Simulation summary

We ran DFT (r2SCAN) on TiCrIrAl in F-43m and found that its volume per atom is 14 A^3/atom.
When Ca2CoIrO6 in P-1 is calculated with r²SCAN+U, the electron mass 4° off the [111] direction is 1.5 mₑ, the electron mass 3° off the [1−11] direction is 2.4 mₑ and the electron mass 19° off the [11−1] direction is 3.8 mₑ.
When Sr2FeRhO6 in Fm-3m is calculated with r²SCAN+U, the net spin moment is 0.7 μ_B/atom.
We ran r²SCAN+rVV10 on CsSrVSe4 in P21/m and found that its absolute value of eQV_zz/h at the strontium nucleus is 29.8 MHz, its highest-frequency Sr NQR line is 4.76 MHz, its electric field gradient (EFG) V_zz at vanadium nuclei is -1.36 ×10²¹ V/m², its η of the EFG at V is 0.18, its absolute value of eQV_zz/h at the vanadium nucleus is 1.71 MHz and its highest-frequency V NQR line is 0.365 MHz.
When Rb2WBr4F2 in C2/m is calculated with r²SCAN+U+rVV10, the T_N is 3.0 K, the mean-field transition temperature T_MF is 11 K, the Weiss temperature is -10 K, the spin-wave bandwidth is 2.8 meV and the largest spin-wave velocity is 2.9 km/s.
We ran DFT (r2SCAN) on ZrCo2Al5 in I4/mmm and found that its heat of formation is -0.5 eV per atom.
We ran r²SCAN+rVV10 on La7AsBr12 in R-3 and found that its minimum La–As interatomic distance is 2.86 angstrom and its minimum La–Br interatomic distance is 3.01 angstrom.
We ran r²SCAN+U on NiCrO4 in Cmcm and found that its m_e*[010] is 2.4 mₑ, its c-axis electron effective mass is 2.8 mₑ and its conduction-band effective mass along a is 6.1 mₑ.
When MnP2O7 in P-1 is calculated with r²SCAN+U shifted to the HSE06 gap, the long-wavelength refractive index is 1.91, the clamped-ion dielectric permittivity ε(∞) is 3.64, the index of refraction at 589 nm is 1.99, the long-wavelength Δn is 0.113, the birefringence at 589 nm is 0.148 and the Abbe value is 14.
We ran r²SCAN+rVV10 on AgZn2InTe4 in I-42m and found that its pressure coefficient of the band gap dE_g/dP is 72.9 meV/GPa, its computed volumetric deformation potential of the energy gap is -3.54 eV, its computed a_V (lowest direct gap) is -3.54 eV and its bulk modulus of elasticity is 48.5 GPa.
When SrMoF5 in C2/c is calculated with r²SCAN+U, the maximum integrated spin magnetization within an atomic sphere is 1.70 μ_B, the splitting between spin-up and spin-down bands averaged over the top 1 eV of filled states is 0.015 eV, the splitting between spin-up and spin-down bands averaged over the bottom 1 eV of empty states is 0.014 eV and the energy change from the most favourable altermagnetic order to the most favourable competing order is 0.0 meV per magnetic atom.
When KTaOI4 in C2 is calculated with r²SCAN+rVV10 shifted to the HSE06 gap, the computed absorption onset relative to the band gap is 0.49 eV, the optical absorption edge at 10 μm⁻¹ (direct transitions only) is 2.38 eV, the direct absorption coefficient at 589 nm is 0.56 per μm and the limiting efficiency of a 0.5-micrometre-thick solar cell based on the direct absorption spectrum is 16.3 %.